{"formula": "PtAgKF6", "sg": "P312", "xc": "LDA", "remark": "doubtful: it relaxed to a cell whose proportions differ from the given one's by over 8%", "volume [Å³ per atom]": 15.8}
{"formula": "IrPt", "sg": "Pmmn", "xc": "PET-OMAD-S (machine-learned potential)", "volume [Å³ per atom]": 14.5}
{"formula": "Ti3W5", "sg": "Im-3m", "xc": "LDA", "volume [Å³ per atom]": 15.2}
{"formula": "V5Nb", "sg": "Cmmm", "xc": "HSE06", "volume [Å³ per atom]": 13.9}
{"formula": "BaMgTe2", "sg": "R3m", "xc": "r²SCAN", "volume [Å³ per atom]": 34.1}
{"formula": "BaHgF4", "sg": "P4/mmm", "xc": "BLYP", "volume [Å³ per atom]": 17.6}
{"formula": "Ag2MgGeSe4", "sg": "I-4", "xc": "PET-MAD-S 1.6 (machine-learned potential)", "volume [Å³ per atom]": 25.8}
{"formula": "SnGeSeTe", "sg": "R3m", "case": "at 1 GPa", "xc": "LDA", "volume [Å³ per atom]": 25.1}